- Y2H2SOSe2 [Pm]: r²SCAN+D3(BJ) conduction-band effective mass 1.32 m0